{"formula": "wurtzite AlN co-doped with Be (16.7% of cation sites) and Ti (16.7% of cation sites)", "case": "stress-free, one quasi-random Al32Be8Ti8N48 cell, single domain", "xc": "GGA-PBEsol", "remark": "not checked against measurements", "elastic tensor component C11 [GPa]": 332, "elastic tensor component C12 [GPa]": 140, "elastic tensor component C13 [GPa]": 125, "elastic tensor component C33 [GPa]": 241, "elastic tensor component C44 [GPa]": 104}
{"formula": "pristine W(100)", "case": "one impact of a neutral 8 eV He atom, incident along the normal, on a line that passes 0.35 Å from W 1.5 Å below the top and 1.87 Å from W 3.1 Å below the top, slab at 0 K, at the moment of the greatest force on the projectile", "xc": "r2SCAN+rVV10 on r2SCAN geometries", "remark": "not checked against measurements; one trajectory, not a mean", "P.E. w.r.t. the resting slab and a non-interacting projectile [eV]": 7.09}
{"formula": "Si–Si bond cleavage in Si(SiH3)2(OH)-SiH3 (a cluster model of silicon) via acid hydrolysis with aqueous H3O⁺", "case": "3 further explicit waters, etchant at 1 mol/L, direct path with no adduct", "xc": "ωB97M-V/SMD//B3LYP-D4", "remark": "this method missed its lab check; the change with temperature is unreliable; probably too high, as the hydronium must stay beside the bond", "effective activation Gibbs energy at 80 °C (maximum rise above the lowest preceding minimum, reactants included) [kJ/mol]": 172.7, "decadic logarithm of the Eyring–Polanyi rate per bond in s⁻¹ at 80 °C with etchant at 1 mol dm⁻³": -12.7, "effective activation Gibbs energy at 160 °C (maximum rise above the lowest preceding minimum, reactants included) [kJ/mol]": 190.4, "decadic logarithm of the Eyring–Polanyi rate per bond in s⁻¹ at 160 °C with etchant at 1 mol dm⁻³": -10.0}
{"formula": "outdiffusion of atomic carbon at the aluminum/cobalt-terminated CoAl(110) surface", "case": "1.5 C atoms/nm², from its most stable site up to 2.15 Å deep to that on the surface", "xc": "rev-vdW-DF2 + harmonic transition-state theory", "remark": "not checked against measurements", "decimal logarithm of the rate constant k in reciprocal seconds at 200 °C": 6.5, "decimal logarithm of the rate constant k in reciprocal seconds at 300 °C": 7.6, "decimal logarithm of the rate constant k in reciprocal seconds at 400 °C": 8.4}
{"formula": "primitive tetragonal Rh4LuB4", "case": "r2SCAN structure", "xc": "PBEsol + Boltzmann transport with a constant mean free path", "remark": "not checked against measurements", "[ρ(B) − ρ(0)]/ρ(0) (orbital, B ⊥ J, mean of three axes, Bλ = 100 T nm) [%]": 2.0, "[ρ(B) − ρ(0)]/ρ(0) (orbital, B ⊥ J, mean of three axes, Bλ = 1000 T nm) [%]": 40, "orbital contribution to the longitudinal magnetoresistance at Bλ = 100 T nm, averaged over x, y and z [%]": 0.96, "orbital contribution to the longitudinal magnetoresistance at Bλ = 1000 T nm, averaged over x, y and z [%]": 17}
{"formula": "ruthenium aluminide", "sg": "Pm-3m, No. 221", "case": "vacancy-assisted molybdenum migration, on Al's site, paired with a vacancy of Al, rich limits set by the pure elements or spontaneous vacancies, ignoring other compounds", "xc": "RPBE on r2SCAN geometries", "remark": "the same calculation in r2SCAN missed its lab check; the vacancy wasn't relaxed in its final electronic state; diffusion in real samples may be far faster", "diffusion activation energy at the equilibrium vacancy concentration under Ru-rich conditions [eV]": 5.97, "diffusion activation energy at the equilibrium vacancy concentration under Al-rich conditions [eV]": 7.24}
{"formula": "CoCl2(10-14)", "case": "reaction Co(NH3)* + NH3(g) → Co(NH3)2* at a top Co atom (originally bonded to 5 Cl), 1.49 nm² cell", "xc": "rev-vdW-DF2//r2SCAN+rVV10", "remark": "not checked against measurements", "ΔE_uptake of the ligand [eV]": -0.74}
{"formula": "surface reaction Rh(CH2CHCH2)2(CH2CHCH)_ads → Rh(CH2CHCH2)2_ads + CH2CHCH_ads over Rh(211)", "xc": "rev-vdW-DF2", "remark": "the saddle is mainly another motion than the bond's breaking", "TS Rh···C distance (bond cleavage) [Å]": 2.80, "TS imaginary mode frequency with a frozen slab (absolute value) [cm^-1]": 130, "net charge on the adsorbate at the saddle point (Bader partitioning) [e]": -0.50, "ZPE correction to the forward barrier [eV]": -0.03}
{"formula": "amorphous SiO_x network with stoichiometry x = 1.5 (represented by Si44O66)", "case": "reaction Si-O + H2O → Si-OH + H-O of one molecule with one Si-O bond, at one 1.63 Å bond picked as typical, with the attacked Si bonded to 4 O, and the leaving O to 2 Si at an angle of 156° to the bond", "xc": "r2SCAN on r2SCAN+rVV10 geometries", "remark": "not checked against measurements; the glass is a bond-switching model", "insertion energy of the intact molecule from the gas phase to a site beside the bond in the empty glass [eV]": -0.27}
{"formula": "CH3CH2CH2CH2(ads) on the mixed Sc–Si termination of ScSi(010) (unit cell edges c < a < b)", "xc": "rev-vdW-DF2", "total net Bader charge summed over the adsorbate atoms [e]": -0.67, "ΔWF on adsorption, 1.16 nm² per adsorbate [eV]": -0.09, "ω_max of the adsorbate (harmonic) [cm^-1]": 3011}
{"formula": "amorphous InGaZnO4 quenched at 270 K/ps", "case": "O atom (bonded to 2 In and 1 Zn at 1.93 to 2.05 Å), defect-free, quenched sample 8", "xc": "LAK on r2SCAN geometries", "remark": "such values missed their lab check; a learned potential made the glass", "oxygen-17 quadrupolar coupling C_Q [MHz]": 4.01}
{"formula": "non-crystalline In–Ga–Zn oxide with [In]:[Ga]:[Zn] = 3:1:2", "case": "O atom (bonded to 2 In and 2 Zn at 1.93 to 2.22 Å), defect-free, quenched sample 2", "xc": "HSE06 on r2SCAN geometries", "remark": "such values missed their lab check; a learned potential made the glass", "oxygen-17 quadrupolar coupling C_Q [MHz]": 3.61}
{"formula": "hydroxylated monoclinic ZrO2(-111), with 4.5 bridging OH per nm²", "case": "C atom (bonded to O and 2 C, and to O of the surface) of intact adsorbed acetylacetone (enol), coverage 0.75 per nm²", "xc": "r2SCAN ΔSCF on r2SCAN+rVV10 geometries", "remark": "not checked against measurements; at best metastable, as a reacted form is lower; a bond of the surface opens", "EB(C 1s) − EB(C 1s of Hacac gas, site bonded to O and 2 C with heavy atoms at 1.25, 1.43 and 1.50 Å) [eV]": 0.02, "initial-state part of the C 1s shift (relative to C bonded to O and 2 C in gaseous Hacac, 1.25, 1.43 and 1.50 Å from its heavy neighbours) [eV]": 1.25, "final-state (screening) part of the C 1s shift (relative to C bonded to O and 2 C in gaseous Hacac, 1.25, 1.43 and 1.50 Å from its heavy neighbours) [eV]": -1.23}
{"formula": "CH3OH + F → CH3O + HF reaction with all species adsorbed on Mo(111)", "xc": "r2SCAN+rVV10//rev-vdW-DF2", "remark": "the same calculation in rev-vdW-DF2 missed its lab check; a lower minimum lies just before the saddle; the top lies below the separated reactants or products", "activation energy Ea (reference: reactants adsorbed separately) [eV]": 0.31}
{"formula": "N_O in amorphous In-Zn oxide (In:Zn = 1:1)", "case": "at an O site originally bonded to In at 2.10 Å, In at 2.14 Å, In at 2.17 Å, In at 2.18 Å", "xc": "r²SCAN", "remark": "a learned potential made the glass; not checked against measurements, and a related check on crystals missed; one site in one model", "ΔE for filling V_O with ½N2 (q = 0 → -1, EF = E_CBM, negative if favorable) [eV]": 0.90, "ΔE for filling V_O with ½N2 (q = +2 → -1, EF = E_CBM, negative if favorable) [eV]": 1.87}
{"formula": "the Σ59 (7-13)[11-2] symmetric tilt grain boundary in fcc Ir", "xc": "r²SCAN", "remark": "not checked against measurements", "work of separation per unit area [J/m²]": 4.69}